First-principles data

## K2CeReO6 [P4mm]
r2SCAN+U results
electron mass (in the ab plane): 1.4 m_e

## Bi2FeGaO6 [P21/c]
r2SCAN+U results
electron mass (at 17° from the normal to the ab plane): 8.8 m_e
electron mass (along b): 13 m_e
electron mass (at 17° from a): 16 m_e

## Rb2MgCdAs2 [P-4m2]
r2SCAN+rVV10 results
electron mass (in the ab plane): 0.13 m_e
electron mass (along c): 0.20 m_e

## ordered Cs1.5Rb0.5NpSe3 [No. 12]
r2SCAN+rVV10 results
electron mass (along a): 32 m_e

## CsLuP2S6 [No. 2]
r2SCAN+rVV10 results
electron mass (at 17° from the normal to the ab plane): 0.36 m_e
electron mass (at 8° from the normal to the bc plane): 3.7 m_e
electron mass (at 16° from b): 4.7 m_e

## Y2VO4(PO4) [No. 119]
DFT (r2SCAN) results
electron mass (in the ab plane): 2.0 m_e
electron mass (along c): 2.2 m_e

## potassium tetraiodopalladate(II) [No. 139]
r2SCAN+rVV10 results
electron mass (in the ab plane): 0.44 m_e
electron mass (along c): 50 m_e

## Ca3ThZr2N6 [No. 12]
DFT (r2SCAN) results
electron mass (along [101]): 0.32 m_e
electron mass (along b): 0.35 m_e
electron mass (at 2° from [10−1]): 0.61 m_e

## MgZrTeO6 [No. 163]
DFT (r2SCAN) results
electron mass (in the ab plane): 0.62 m_e
electron mass (along c): 1.5 m_e

## YTa3O9 [No. 62]
DFT (r2SCAN) results
electron mass (along b): 0.58 m_e
electron mass (along c): 3.1 m_e
electron mass (along a): 8.8 m_e

## RbVBP2O8(OH) [No. 14]
r2SCAN+U results
electron mass (along c): 8.3 m_e
electron mass (along b): 33 m_e

## SrPdRhO6 [No. 149]
DFT (r2SCAN) results
electron mass (in the ab plane): 10 m_e

## RbSnVCl6 [P312]
r2SCAN+U+rVV10 results
electron mass (in the ab plane): 4.2 m_e
electron mass (along c): 8.8 m_e

## Cs3TlHg2Br8 [No. 164]
r2SCAN+rVV10 results
electron mass (in the ab plane): 0.36 m_e
electron mass (along c): 4.3 m_e

## EuGaTeO6 [No. 149]
DFT (r2SCAN) results
electron mass (in the ab plane): 11 m_e
electron mass (along c): 8.8 m_e

## AuOF [No. 148]
DFT (r2SCAN) results
electron mass (in the ab plane): 2.3 m_e
electron mass (along c): 1.7 m_e

## Rb2TiP2 [No. 72]
r2SCAN+rVV10 results
electron mass (along c): 1.6 m_e
electron mass (along a): 2.2 m_e
electron mass (along b): 3.4 m_e

## Bi2Ge3Te6 [No. 166]
r2SCAN+rVV10 results
electron mass (in the ab plane): 0.20 m_e
electron mass (along c): 0.98 m_e

## ordered PrOI0.5Br0.5 [No. 99]
r2SCAN+rVV10 results
electron mass (in the ab plane): 1.2 m_e
electron mass (along c): 0.87 m_e

## GaRhF6 [R-3]
DFT (r2SCAN) results
electron mass (in the ab plane): 3.7 m_e
electron mass (along c): 1.9 m_e

## RbAs4O6F [No. 191]
r2SCAN+rVV10 results
electron mass (in the ab plane): 1.3 m_e
electron mass (along c): 3.0 m_e

## Y2NiAlO6 [No. 14]
r2SCAN+U results
electron mass (at 24° from the normal to the ab plane): 2.9 m_e
electron mass (along b): 5.6 m_e
electron mass (at 11° from [10−1]): 26 m_e

## YCuSnSe3 [No. 63]
DFT (r2SCAN) results
electron mass (along b): 0.44 m_e
electron mass (along a): 0.45 m_e
electron mass (along c): 1.1 m_e

## BaGdAgTe2Se [Cmcm]
r2SCAN+rVV10 results
electron mass (along a): 0.32 m_e
electron mass (along b): 0.84 m_e
electron mass (along c): 1.1 m_e